DFT results

We ran r2SCANh on In7Ga6SbP14 (R3) and found that its net magnetic moment is 0.00 μB/atom.
We ran HSE on wollastonite (CaSiO3) (P-1) and found that its net magnetic moment is 0.00 μB/atom.